First-principles data

We ran r2SCAN+rVV10 on monoclinic TlGeBr₂Cl (Cm) and found that its Vzz at the Br nucleus is 25.0 ×10²¹ V/m², its (Vxx − Vyy)/Vzz at the Br site is 0.11, its abs(CQ) for Br is 187 MHz, its highest pure quadrupole resonance frequency of bromine is 93.6 MHz, its Vzz at the Cl nucleus is 12.7 ×10²¹ V/m² and its (Vxx − Vyy)/Vzz at the Cl site is 0.19.

When orthorhombic BaSn₂Te₃ (Pmc2₁) is calculated with r2SCAN+rVV10, the Vzz at the Ba nucleus is 4.68 ×10²¹ V/m², the (Vxx − Vyy)/Vzz at the Ba site is 0.34, the abs(CQ) for Ba is 26.7 MHz and the highest pure quadrupole resonance frequency of barium is 13.6 MHz.

When monoclinic CaSnO₃ (C2/c) is calculated with r²SCAN, the Vzz at the Ca nucleus is -2.78 ×10²¹ V/m², the (Vxx − Vyy)/Vzz at the Ca site is 0.69, the abs(CQ) for Ca is 2.74 MHz and the highest pure quadrupole resonance frequency of calcium is 0.558 MHz.

We ran r2SCAN+rVV10 on monoclinic Tl₃Ce₂CrSe₆ (C2/m) and found that its Vzz at the Cr nucleus is 1.21 ×10²¹ V/m², its (Vxx − Vyy)/Vzz at the Cr site is 0.91, its abs(CQ) for Cr is 4.39 MHz and its highest pure quadrupole resonance frequency of chromium is 2.48 MHz.